Simulation summary

RuPt5Ag4Cu4 (space group P1)
functional: optB88-vdW
remark: doubtful: it includes the strain energy of another functional's geometry
formation energy referenced to the C2/m phases of Pt3Ag2Cu2 and Ru3Ag2Cu2: 8.347 meV atom⁻¹

Ru3Pt3Ag4Cu4 (space group P-1)
functional: optB88-vdW
remark: doubtful: it includes the strain energy of another functional's geometry
formation energy referenced to the C2/m phases of Pt3Ag2Cu2 and Ru3Ag2Cu2: 7.588 meV atom⁻¹